HfZrPt2S6Se2 in Cm
functional: PET-OMAD-S+D3(BJ) (machine-learned potential)
K0: 56 GPa

SnPbTe2 in P4/mmm
functional: PET-OMAD-S (machine-learned potential)
K0: 43 GPa

TaW₂Mo₅ in No. 139
functional: PET-OMAD-S (machine-learned potential)
K0: 259 GPa

YAuSe₂ in No. 166
functional: DFT-PBEsol
K0: 50 GPa

Ag₂ScGaSSe₃ in No. 1
functional: PET-OMat-S (machine-learned potential)
K0: 50 GPa

ordered AlP₀.₇₅As₀.₂₅ in No. 156
functional: PBEsol+D3(BJ)
K0: 87 GPa

CaCdGa₃ in No. 119
functional: PET-MAD-S 1.6 (machine-learned potential)
K0: 55 GPa

RuTi2 in I4/mmm
functional: DFT-r2SCAN
K0: 175 GPa

CuAg in P-6m2
functional: EAM (force field)
K0: 113 GPa

Sc₃TaN₄ in No. 65
functional: DFT-PBEsol
K0: 249 GPa

GeSi5C5Sn in P3m1
functional: DFT-HSE06
K0: 165 GPa

BaLa₂Ir in No. 160
functional: DFT-r2SCAN
K0: 22 GPa

ordered AlP₀.₄Sb₀.₆ in No. 44
functional: DFT-PBEsol
K0: 64 GPa

NaInTe₂ in No. 115
functional: DFT-PBEsol
K0: 25 GPa

CdZn₆Se₇ in No. 160
functional: DFT-PBEsol
K0: 62 GPa

Al₃BSbAs₃ in No. 38
functional: DFT-PBEsol
K0: 76 GPa

Cs₂RbTlF₄ in No. 10
functional: HSE12s
K0: 27 GPa

YCoH₆ in No. 166
functional: SevenNet-l3i5 (machine-learned potential)
K0: 93 GPa

Sc₂Pd₃Sn₂ in No. 160
functional: DFT-PBEsol
K0: 121 GPa

ordered AgGe₀.₅Si₀.₅S₂ in No. 42
functional: DFT-PBEsol
K0: 55 GPa

Hf₃Co₆Al₂In in No. 71
functional: DFT-PBEsol
K0: 182 GPa

ordered Sr₃Al₂As₂.₅P₁.₅ in No. 1
functional: DFT-PBEsol
K0: 51 GPa

TaNiCu in No. 187
functional: MACE-MPA-0 (machine-learned potential)
K0: 187 GPa

Sr₂AlAsO₆ in No. 225
functional: DFT-r2SCAN
K0: 188 GPa

TiGe₃N₄O₂ in No. 1
functional: DFT-HSE06
K0: 91 GPa

LuAlB₂O₆ in No. 148
functional: DFT-PBEsol
K0: 184 GPa

BaWF₆ in No. 149
functional: DFT-PBEsol
K0: 23 GPa

AgCuSc₂Se₄ in No. 121
functional: PET-MAD-S 1.6+D3(BJ) (machine-learned potential)
K0: 59 GPa

CaLu₂SnO₆ in No. 146
functional: SevenNet-0 (machine-learned potential)
K0: 136 GPa

CaIrAl₃ in No. 107
functional: PET-OMat-S (machine-learned potential)
K0: 78 GPa

Hf4RhZn in P4/mmm
functional: DFT-PBEsol
K0: 136 GPa

ordered In₀.₅Al₂.₅N₂P in No. 146
functional: PET-OMat-S (machine-learned potential)
K0: 108 GPa